First-principles data

A thin (110)-oriented layer of IrIn2 (about 9 Å thick) was studied in HSE06 hybrid DFT, where its calculated bandgap equals 0.00 eV.